Calculated properties

We ran r2SCAN+U+rVV10 on a (001)-oriented surface of Cu(HSO4)2 (space group No. 14) and found that its surface energy is 0.4 J/m2.